Simulation summary

| Formula | Symmetry | Theory | Single-crystal elastic constant C11 [GPa] | Single-crystal elastic constant C12 [GPa] | Single-crystal elastic constant C13 [GPa] | Single-crystal elastic constant C22 [GPa] | Single-crystal elastic constant C23 [GPa] | Single-crystal elastic constant C33 [GPa] |
|---|---|---|---|---|---|---|---|---|
| monoclinic SrS₄O₁₃ | C2/c, monoclinic | r2SCAN | 43.7 | 15.4 | 29.7 | 37.8 | 26.2 | 41.1 |